Calculations on the (001) face of Bi₂Ca in No. 63 (film thickness 9.1 Å) with AM05 yield a work function of 3.28 eV.

With DFT-PBE, we obtain for the (110) face of galena (PbS) (film thickness 6.4 Å) a work function of 4.27 eV. Experiment gives PbS (Fm-3m) a work function of 4.8 eV.

Calculations on the (010) face of NiCoGe₂ in No. 26 (film thickness 5.9 Å) with DFT (r2SCAN) yield a work function of 4.36 eV.

With DFT-PBE, we obtain for the (100) face of MnCaSi in No. 129 (film thickness 5.8 Å) a work function of 3.19 eV.

Calculations on the (0001) surface of W3Re in R-3m (3.6 Å film) with DFT-PBEsol yield a work function of 4.49 eV.

With DFT-PBE, we obtain for a Bi substitutional on Te (site 2 of 3) in a sheet of ordered Sb₂Se₁.₅Te₁.₅ (16.7% Bi substitution) (remark: doubtful) a work function of 4.83 eV.

Calculations on the (100) surface of TiAl2 in Cmmm (7.9 Å film) with DFT-PBE yield a work function of 4.21 eV.

Calculations on the (101) surface of Zr2Si in I4/mcm (6.2 Å film) with RPBE yield a work function of 3.12 eV.

With DFT-PBE, we obtain for the (11-20) face of NiMnSeTe in No. 156 (film thickness 5.8 Å) a work function of 4.92 eV.

With RPBE, we obtain for the (10-10) face of NbTa₂N₃ in No. 189 (film thickness 17.7 Å) a work function of 3.92 eV.

Calculations on a (101)-oriented film of TlNi₂S₂ (ca. 7 Å thick, outermost sulfur exchanged for tellurium) with HSE03 (remark: doubtful: this k-mesh is coarse for a metal) yield a work function of 4.61 eV.

Calculations on a nanosheet of ordered Mo₀.₅W₀.₅Te₂ with DFT-PBE yield a work function of 4.51 eV.

Calculations on the (001) face of Ta₂B in No. 60 (film thickness 11.3 Å) with DFT-PBE yield a work function of 3.47 eV.

With WC, we obtain for the (001) face of B20 NiSi in No. 198 (film thickness 8.9 Å) a work function of 4.68 eV. When NiSi (Pnma) is measured, the work function is 4.84 eV (approximate value).

With DFT (r2SCAN), we obtain for the (100) face of ordered Zr₀.₅Ti₀.₅Si in No. 31 (film thickness 5.5 Å) a work function of 3.88 eV.

With DFT (LDA), we obtain for the (010) face of Pd₇Se₂ in No. 14 (film thickness 5.3 Å) a work function of 4.98 eV.

Calculations on the (110) face of Mo₃Ta₃N₄ in No. 99 (film thickness 4.3 Å) with r²SCAN+rVV10 yield a work function of 3.55 eV.

Calculations on the (110) face of Al₃TaTi₂ in No. 47 (film thickness 4.6 Å) with optB86b-vdW yield a work function of 4.66 eV.

Calculations on the (010) face of ordered NiGe₀.₅Si₀.₅ in No. 26 (film thickness 11.2 Å) with DFT-PBEsol yield a work function of 4.48 eV.

Calculations on a (111)-oriented film of Sc (ca. 8 Å thick, outermost scandium exchanged for zirconium) with DFT (r2SCAN) yield a work function of 4.23 eV.

With AM05, we obtain for the (110) surface of rock-salt ZrN in Fm-3m (9.7 Å film) a work function of 2.10 eV. Experiment gives ZrN (Fm-3m) a work function of 3.9 eV.

Calculations on the (100) surface of TiNiGe2 in Pmn21 (5.8 Å film) with DFT (LDA) yield a work function of 4.72 eV.

Calculations on the (110) face of MoGeSi in No. 107 (film thickness 9.3 Å) with WC yield a work function of 4.33 eV.

Calculations on the (001) face of Mo₂HfSi₆ in No. 21 (film thickness 13.0 Å) with DFT-PBEsol yield a work function of 4.31 eV.